{"compound": "C2H10AlB5N2O10", "space_group": "Pc", "system": "(100) surface, ending in O over BO, from the bulk band edges", "method": "r2SCAN+rVV10", "electron affinity [eV]": 2.82}
{"compound": "trigonal BiGeTe3", "space_group": "#162", "system": "(0001) slab, outermost layer 3 Te, subsurface Ge, from the bulk band edges", "method": "r2SCAN+rVV10", "electron affinity [eV]": 4.50}
{"compound": "tetragonal Ca3Fe2O5Cl2", "space_group": "#139", "system": "(103) slab, outermost layer half a plane of Ca, subsurface Cl, from the bulk band edges", "method": "HSE06", "electron affinity [eV]": 2.28}
{"compound": "monoclinic BaMgMnF7", "space_group": "#14", "system": "(10-3) slab, outermost layer half a plane of BaMgMnF7, subsurface BaMgMnF7 and BaMgMnF7, from the bulk band edges", "method": "r2SCAN+U", "electron affinity [eV]": 5.41}
{"compound": "tetragonal CdZnS2", "space_group": "#122", "system": "(001) slab, outermost layer Cd (out of CdZn), subsurface 2 S, from the bulk band edges", "method": "r²SCAN", "electron affinity [eV]": 3.66}
{"compound": "monoclinic RbH2PO3", "space_group": "#14", "system": "(100) slab, outermost layer H, subsurface P, O, RbO and O, from the bulk band edges", "method": "r²SCAN", "electron affinity [eV]": -0.03}
{"compound": "thortveitite-type Mn2P2O7", "space_group": "#12", "system": "(110) slab, outermost layer 2 O, subsurface Mn, from the bulk band edges", "method": "HSE06", "electron affinity [eV]": 1.66}
{"compound": "monoclinic SnIrS", "space_group": "#14", "system": "(001) slab, outermost layer S, subsurface Sn, from the bulk band edges", "method": "HSE06", "electron affinity [eV]": 4.08}
{"compound": "9R-CsNiF3", "system": "(10-11) slab, outermost layer half a plane of CsF, subsurface Cs, from the bulk band edges", "method": "r2SCAN+U", "electron affinity [eV]": 1.13}
{"compound": "K2Sn2O3", "space_group": "I213", "system": "(100) surface, ending in K4O2 over O, from the bulk band edges", "method": "HSE06", "remark": "The ionisation energy lies outside the usual range, so it may be wrong", "electron affinity [eV]": -0.14}
{"compound": "tetragonal HgBeSe2", "space_group": "#122", "system": "(102) slab, outermost layer Se, subsurface Hg2Be2Se2, from the bulk band edges", "method": "HSE06", "electron affinity [eV]": 4.28}
{"compound": "tetragonal MgZrNi2Bi2", "space_group": "#122", "system": "(101) slab, outermost layer half a plane of Ni, subsurface MgBi, from the bulk band edges", "method": "HSE06", "electron affinity [eV]": 3.62}
{"compound": "trigonal La6ZnGe2S14", "space_group": "#143", "system": "(11-20) slab, outermost layer La, subsurface La and S, from the bulk band edges", "method": "HSE06", "electron affinity [eV]": 1.92}
{"compound": "monoclinic Mg2NiTa2O8", "space_group": "#15", "system": "(001) slab, outermost layer half a plane of O, subsurface O, half a plane of O and O, from the bulk band edges", "method": "HSE06", "electron affinity [eV]": 2.95}
{"compound": "monoclinic MnCrF4", "space_group": "#14", "system": "(001) slab, outermost layer F, subsurface F and MnCr, from the bulk band edges", "method": "HSE06", "electron affinity [eV]": 2.22}
{"compound": "monoclinic Ba2InIrO6", "space_group": "#12", "system": "(001) slab, outermost layer half a plane of In, subsurface BaO, from the bulk band edges", "method": "HSE06", "electron affinity [eV]": 3.44}
{"compound": "rhombohedral CoAuS2", "space_group": "#166", "system": "(11-20) slab, outermost layer CoAuS2, subsurface CoAuS2, from the bulk band edges", "method": "HSE06", "electron affinity [eV]": 4.62}
{"compound": "rhombohedral La2TeF4", "space_group": "#166", "system": "(10-14) slab, outermost layer F, subsurface F and La, from the bulk band edges", "method": "r²SCAN", "electron affinity [eV]": 2.54}
{"compound": "tetragonal Ba2TiVO6", "space_group": "#139", "system": "(110) slab, outermost layer TiVO4, subsurface Ba2O2, from the bulk band edges", "method": "HSE06", "electron affinity [eV]": 4.87}
{"compound": "hexagonal Bi2Si3O9", "space_group": "#176", "system": "(10-10) slab, outermost layer 2 O, subsurface Bi2O2, Si, O, Si, O and 2 O, from the bulk band edges", "method": "r²SCAN", "electron affinity [eV]": 3.49}
{"compound": "triclinic KZn(HPO4)(H2PO4)·H2O", "space_group": "#2", "system": "(110) slab, outermost layer H (out of HO), subsurface H (out of HO), O (out of HO), K, O (out of HO) and H2PO, from the bulk band edges", "method": "r²SCAN", "electron affinity [eV]": 0.54}
{"compound": "triclinic C4H8Li2O8", "space_group": "#2", "system": "(1-11) slab, outermost layer H (out of C2H3), subsurface HO, HO, O, C2H2 (out of C2H3) and H, from the bulk band edges", "method": "HSE06", "electron affinity [eV]": 1.00}
{"compound": "monoclinic Zn4(P2S6)3", "space_group": "#12", "system": "(001) slab, outermost layer 3 S, subsurface 2 S, from the bulk band edges", "method": "HSE06", "electron affinity [eV]": 3.94}
{"compound": "tetragonal Y2MnO4(AsO4)", "space_group": "#119", "system": "(110) slab, outermost layer 2 O, subsurface YAs, from the bulk band edges", "method": "r2SCAN+U", "electron affinity [eV]": 5.53}